Task: estimate the r2SCAN meta-GGA result for Nb3CrC3 (space group R3m) (+1.5% biaxial strain in the (0001) plane, other dimensions held).
Answer: density of electronic states g(E) within roughly 0.2 eV on either side of the Fermi level 0.310 states/eV per atom, E_strained − E_unstrained 10.63 meV atom⁻¹ and mean in-plane normal stress in the tension-positive convention 9.621 GPa

Q: What does DFT-LDA give for Al2CuNi (space group Cmme)?
A: The density of electronic states g(E) within roughly 0.2 eV on either side of the Fermi level is 0.313 states/eV per atom.

Task: estimate the SOGGA result for TaVNi6 (space group Pmm2) (+3.6% biaxial strain in the (010) plane).
Answer: density of electronic states g(E) within roughly 0.2 eV on either side of the Fermi level 0.765 states/eV per atom, E_strained − E_unstrained 39.07 meV atom⁻¹ and mean in-plane normal stress in the tension-positive convention 14.89 GPa

Task: estimate the rSCAN result for Zr2S3 (space group C2/m).
Answer: density of electronic states g(E) within roughly 0.2 eV on either side of the Fermi level 0.467 states/eV per atom